Task: estimate the r2SCAN result for Li on Zn's site next to interstitial Li in wurtzite ZnO (space group P63mc) (charge 0, Cs symmetry, local vibrational mode: the 7th highest of 8, in a phonon gap) (remark: its lab check passed, but had no case like this; the structure may be metastable in r2SCAN).
Answer: harmonic wavenumber 331 1/cm, harmonic ω, ⁷Li→⁶Li at both defect Li sites 334 1/cm and harmonic frequency ω with an O atom 1.81 Å away from the defect's Li labeled as ¹⁸O instead of ¹⁶O 325 1/cm

Task: estimate the r²SCAN+rVV10 result for the ligand transfer F* + B(CH3)3 → CH3* + BF(CH3)2, which hands CH3 to a top Al atom (originally bonded to 5 F) on α-AlF3 (11-20) (A = 1.39 nm² per surface cell).
Answer: C-Al separation at the saddle point (bond formed in the reaction) 1.99 angstrom, B-F separation at the saddle point (bond formed in the reaction) 1.48 angstrom, boron-carbon distance in the transition-state geometry, for the bond that breaks 2.34 angstrom, fluorine-aluminum distance in the transition-state geometry, for the bond that breaks 1.90 angstrom and lower bound on the imaginary-mode wavenumber of the transition state 186 1/cm

Task: estimate the HSE06 result for nickel at the aluminum position in wurtzite aluminum nitride (charge +1, spin 1, about C3v symmetry, nucleus: N with 1 Ni at 1.89 Å and 3 Al at 1.90 to 1.94 Å, 1.89 Å from the atom with the most spin, mean of 3 alike) (remark: may be spin-contaminated).
Answer: ¹⁴N HFC principal value Aii (lowest in magnitude) 4.02 MHz, principal component of A(¹⁴N) with the second-largest magnitude 9.34 MHz, A(¹⁴N) principal value (largest in magnitude) 19.8 MHz and core-polarization contribution to the ¹⁴N isotropic hyperfine coupling constant -4.73 MHz

Task: estimate the r²SCAN+rVV10 result for a manganese interstitial defect in 2H-molybdenum ditelluride (remark: a lower state may be missing).
Answer: unpaired electron count at charge +1 4, unpaired electron count at charge 0 3, Mn local moment for q = +1 (PAW sphere) 4.03 μB and Mn local moment for q = 0 (PAW sphere) 2.72 μB

Task: estimate the r²SCAN ΔSCF result for a Ga atom (with a share of the trapped electrons; neighbours O at 1.88, 1.89 and 1.97 Å; nearest metal Zn at 2.33 Å; 3.94 Å from the defect) at interstitial H (charge -1; as a hydroxyl; nearest metals Zn at 2.4 Å, Ga at 2.5 Å, Zn at 2.6 Å, Ga at 2.6 Å and In at 3.1 Å) in amorphous In-Ga-Zn oxide (In:Ga:Zn = 1:4:1) (remark: not checked against measurements; a learned potential made the glass; metals trap two of the electrons, and in HSE06 such forms are almost never as stable as charge +1; includes a lasting rearrangement of the glass; without the cell's charged background, about 0.2 eV higher per unit of positive charge).
Answer: ΔEB(Ga 2p) with respect to the pristine-film Ga average -0.75 eV

Task: estimate the r2SCAN result for an O atom (bonded to 2 In and 2 Ga; 3.25 Å from the defect) at an O vacancy with one H 2.3 Å away (charge -1; as H on metal; the missing O was bonded to 2 In and 1 Zn; the metals nearest to the vacant site are In at 1.6 Å, In at 1.8 Å, Zn at 2.3 Å, Zn at 2.8 Å and Zn at 3.3 Å) in amorphous mixed oxide of indium, gallium and zinc in the atomic proportions 2:1:2 (remark: such values missed their lab check; a learned potential made the glass; metals trap two of the electrons, and in HSE06 such forms are almost never as stable as charge +1).
Answer: C_Q(¹⁷O) 2.07 MHz and asymmetry parameter η of the electric field gradient tensor 0.27

Q: What does harmonic transition-state theory on rev-vdW-DF2 give for the dissociation of adsorbed HCHO into adsorbed HCO and H on Ru(0001) at an EtCp precoverage of 1.9 nm⁻² (lateral cell area: 1.59 nm²) (remark: this method missed its lab check on clean surfaces' barriers; any barrier to entering the layer is left out)?
A: The common logarithm of the reaction probability per surface collision from the gas phase at 300 °C, layer blocking not included is 0.0.

Q: What does r²SCAN+rVV10 give for GaAs(110) (initially clean) + 2.2 HCl(ads) per nm² (A = 1.35 nm² per surface cell)?
A: The mean net atomic charge (Bader) before modification, surface Ga that gains 1 added Cl neighbors is 0.68 e, the mean net atomic charge (Bader) after modification, surface Ga with 1 added Cl neighbors is 1.01 e, the mean Ga–As back-bond length before modification, for back bonds that stay intact, surface Ga bonded to 1 of the added Cl is 2.416 angstrom and the mean Ga–As back-bond length after modification, intact back bonds of surface Ga bonded to 1 added Cl is 2.455 angstrom.

Q: What does r2SCAN give for a lithium–vacancy defect pair (Li_Be–V_O) in bromellite (beryllia) (charge +1, atom: O with 3 Be at 1.58 to 1.60 Å and 1 Li at 1.77 Å, 1.8 Å from the defect)?
A: The O Bader charge q (ground state) is -1.69 e and the O Bader charge variation ΔQ with respect to the perfect lattice is 0.03 e.

Task: estimate the HSE06 on r²SCAN geometries result for an H atom (of a hydroxyl; nearest O at 0.974 and 2.05 Å; its O has In at 2.19 Å (which has 5 O), In at 2.31 Å (6 O), In at 2.47 Å (5 O)) at interstitial H (charge +1; as a hydroxyl; nearest metals In at 2.6 Å, In at 2.7 Å, In at 3.1 Å, In at 3.3 Å and In at 3.4 Å) in In2O3 with an amorphous structure (remark: such values missed their lab check, which had only other elements; a learned potential made the glass; includes a lasting rearrangement of the glass).
Answer: ²H quadrupolar coupling constant (C_Q) 0.276 MHz and asymmetry parameter η of the electric field gradient tensor 0.06

Q: What does r²SCAN+rVV10 give for the band of the antisymmetric deformation of CH3 bonded to two Mo and Pt (the lower in wavenumber of 2 such; one mode per cell) at the reacting site after the step Pt(MeCp)Me3 → Pt(MeCp)Me2* + Me* on pristine Mo(110) slab (A_cell = 1.1 nm²) (remark: such values missed their lab check in r2SCAN+rVV10; other bonds also changed, which the equation doesn't show; the product may have lower forms)?
A: The harmonic wavenumber is 1362 1/cm and the harmonic wavenumber ν̃ of the deuterated analogue (D instead of H) is 986 1/cm.

Q: What does LDA give for a bilayer of HfSSe (S-Hf-Se from the bottom) on ZrS2 midway between AbC AcB and AbC BaC stacking (sites lettered from the bottom, anions in capitals, strained to a common lattice) (remark: not checked against measurements)?
A: The relative energy ΔE (reference: AbC AcB stacking) is 11.34 meV per unit cell, the spacing of the atomic planes bounding the van der Waals gap is 2.956 angstrom and the electrostatic potential of the top vacuum region relative to the bottom one is -2.0 mV.

Task: estimate the r²SCAN+rVV10 result for perovskite BaTiO3 with 4 La for Ba and 4 Ga for Ti in 8 formula units (one quasi-random cell, stress-free, space group Cc, pseudocubic axes a ≤ b ≤ c) (remark: not checked against measurements).
Answer: a-axis length 3.927 angstrom, unit-cell edge length b 3.927 angstrom, c lattice parameter 3.952 angstrom, V/Z 60.94 Å³, average M–X–M angle between connected octahedra 171.3 degrees and largest departure of a unit-cell angle from 90° 0.1 degrees

Q: What does transition-state theory with Eckart tunneling on r²SCAN-D4//ωB97X-D3(BJ) give for the gas-phase ligand-exchange reaction SiF4 + SiCl4 → SiClF3 + SiCl3F (remark: not checked against measurements)?
A: The log₁₀ of the rate coefficient in cm³ molecule⁻¹ s⁻¹ at 100 °C in the high-pressure limit is -37.8, the log₁₀ of the rate coefficient in cm³ molecule⁻¹ s⁻¹ at 200 °C in the high-pressure limit is -32.8, the log₁₀ of the rate coefficient in cm³ molecule⁻¹ s⁻¹ at 300 °C in the high-pressure limit is -29.5 and the log₁₀ of the rate coefficient in cm³ molecule⁻¹ s⁻¹ at 400 °C in the high-pressure limit is -27.2.

Q: What does r²SCAN+rVV10 give for the band of the Si-O stretch of OH bonded to Si (mixed with the bend of OH bonded to Si; motion of the slab's own bonds; the lower in wavenumber of 2 such; 3 modes per cell) at the reacting site before the step O-SiMe3* + [AlMe2(OiPr)]2 → O-Al2Me3(OiPr)2* + SiMe4 (earlier: SiMe3(NMe2) binds at O-H and loses NMe2 as HNMe2) on hydroxylated α-cristobalite SiO2(101) (single silanols, 4.9 OH/nm²) (A_cell = 1.6 nm²)?
A: The average length of the stretching bonds is 1.629 angstrom, the Cartesian spring constant between the bonded atoms along the internuclear axis is 26.6 eV/Å² and the portion of the band attributable to the stated motion is 43 %.

Q: What does B3LYP-D4/C-PCM give for the first transition state in the aqueous cleavage of the Si-O bond of Si(OSiH3)(CH3)2-OSiH3 (a cluster model of a low-k organosilicate) by H3PO4 with H3O⁺ (3 further explicit waters, etchant at 1 mol/L, its parts already together, associative path; at this point: Si-O forms and H transfer)?
A: The r(Si–O_leaving) is 1.810 angstrom, the magnitude of the imaginary wavenumber is 309 1/cm, the silicon–oxygen separation along the forming bond is 2.341 angstrom and the ∠(forming bond, bond to LG) is 172 degrees.